DFT-HSE06 gives an As atom (bonded to 1 As at 2.48 Å, 2 Ga at 2.49 to 2.52 Å and 1 Al at 2.77 Å; 0.0 Å from the defect's centre; 1.0 Å into the GaAs from the interface) at an As dangling bond (backed by two Ga and one Al) (charge +1; 1.0 Å into the GaAs from the interface) in a stack of Al2O3 on the As-terminated GaAs(001) surface (remark: one small model of the interface) an intrinsic-atomic-orbital (IAO) charge of As (ground state) of -0.08 e.

DFT-HSE06 predicts that an As atom (bonded to 1 Si at 2.34 Å, 1 Ga at 2.54 Å and 1 In at 2.73 Å; bonded to the added Si; 0.6 Å into the In0.5Ga0.5As from the interface) at a Ga dangling bond (backed by three As) with Si in place of the Ga (charge +2; 1.4 Å into the In0.5Ga0.5As from the interface) in a stack of In0.5Ga0.5As(110) with an overlayer of Al2O3 (remark: one small model of the interface; the alloy is an ordered stand-in) has an intrinsic-atomic-orbital (IAO) charge of As (ground state) of -0.22 e.